Simulation summary

Formula, Symmetry, Case, Functional, Remark, Result
magnesium aluminium oxide spinel, Fd-3m, substitutional B on the O site (BO), DD-RSH-CAM, this charge state isn't settled, "d_min(B–Al), q = -3 1.99 Å; distance of the B atom from the lattice site, charge -3 0.24 Å"
YAG (yttrium aluminium garnet), -, substitutional B on the O site (BO), hybrid DFT (HSE06), this charge state isn't settled, "d_min(B–Al), q = -2 1.93 Å; distance of the B atom from the lattice site, charge -2 0.16 Å; d_min(B–Al), q = -3 1.91 Å; distance of the B atom from the lattice site, charge -3 0.38 Å"
CuAu-ordered Ga₀.₅Al₀.₅As, -, "substitutional B on the As site (BAs), chemically ordered alloy", DD-RSH-CAM, -, "d_min(B–Al), q = 0 2.09 Å; distance of the B atom from the lattice site, charge 0 0.07 Å; d_min(B–Al), q = -1 2.09 Å; distance of the B atom from the lattice site, charge -1 0.05 Å; d_min(B–Ga), q = -2 2.08 Å; distance of the B atom from the lattice site, charge -2 0.02 Å"